Simulation summary

| crystal | space group | system | theory | lowest Γ-point phonon frequency excluding acoustic modes (imaginary reported as negative) [cm-1] |
|---|---|---|---|---|
| BaSr2InO | P4/mmm, #123 | - | SOGGA | 65.98 |
| HfAuPtZn | F-43m, #216 | - | MACE-MPA-0 (machine-learned potential) | 60.48 |
| InGa2AlSb4 | I-42m, #121 | - | DFT-PBEsol | 45.95 |
| Hf2Ge | I4/mcm, #140 | uniaxially strained by +1% along [110] | DFT-PBEsol | 92.55 |